Simulation summary

crystal	symmetry	theory	net magnetic moment μ [μ_B/atom]
monoclinic Cu₆Cr₃RhMo₄O₂₄	C2/c	DFT (r2SCAN)	0.1